Computed values

Compound; Case; Method; Remark; O 1s binding energy shift in the initial-state approximation, relative to the O mean in the pristine film [eV]; O 1s binding energy shift without final-state effects, relative to the same atom in the absence of the defect [eV]
a-InGaZnO4 (cooling rate 3 K/ps); "O atom (bonded to 1 In, 2 Ga and 1 Zn; 2.99 Å from the defect) at an O vacancy holding one H (charge -1; as H on metal; the missing O was bonded to 3 In; nearest metals In at 1.9 Å, In at 1.9 Å, In at 2.0 Å, Zn at 2.9 Å and Ga at 3.5 Å)"; r2SCAN; "not checked against measurements; a learned potential made the glass; metals trap two of the electrons, and in HSE06 such forms are almost never as stable as charge +1; includes a lasting rearrangement of the glass; without the cell's charged background, about 0.2 eV higher per unit of positive charge; with the core hole its sign may differ"; 0.09; -0.01